Q: What does r²SCAN give for Al$_{3}$GaN$_{4}$ (space group P$\bar{4}$3m, no. 215)?
A: The ρ$_{calc}$ is 4.027 g/cc, the average nearest-neighbour interatomic distance is 1.899 Å, the unit-cell edge length a is 4.401 Å, the mean Al–neighbor distance (4 nearest neighbors) is 1.891 Å and the mean Ga–neighbor distance (4 nearest neighbors) is 1.951 Å.

Q: What does rVV10 give for Hf$_{3}$SSe$_{5}$ (space group P3m1, no. 156)?
A: The ρ$_{calc}$ is 7.033 g/cc, the average nearest-neighbour interatomic distance is 2.675 Å, the unit-cell edge length a is 3.773 Å, the length of lattice vector c is 18.43 Å and the mean bond length between the Hf site and its 6 nearest neighbours is 2.683 Å.

Q: What does PBEsol give for Pt$_{9}$Al$_{2}$In (space group P$\bar{3}$m1, no. 164)?
A: The ρ$_{calc}$ is 17.73 g/cc, the average nearest-neighbour interatomic distance is 2.733 Å, the unit-cell edge length a is 5.545 Å, the length of lattice vector c is 6.767 Å and the mean bond length between the In site and its 12 nearest neighbours is 2.791 Å.

Q: What does r²SCAN give for Na$_{2}$BeGeSe$_{3}$S (space group P1, no. 1)?
A: The ρ$_{calc}$ is 3.538 g/cc, the average nearest-neighbour interatomic distance is 2.342 Å, the mean Se–neighbor distance (2 nearest neighbors) is 2.306 Å and the mean S–neighbor distance (2 nearest neighbors) is 2.163 Å.